Formula & Symmetry & Case & Theory & Remark & Isotropic ¹¹⁹Sn hyperfine coupling a [MHz] & Axial ¹¹⁹Sn hyperfine coupling b (A∥ = a + 2b) [MHz] \\
\hline
rutile tin(IV) oxide & No. 136 & Mg on the Sn site, charge +1, spin 3/2, about Cs symmetry, nucleus: Sn with 6 O at 2.02 to 2.20 Å, 2.2 Å from the atom with the most spin, mean of 2 alike & PBEsol on HSE06 geometries & a lower, rearranged state exists; the ground state is unsure; not a gapped ground state in this method; the isotropic part lacks core polarization & 62.8 & 1.24 \\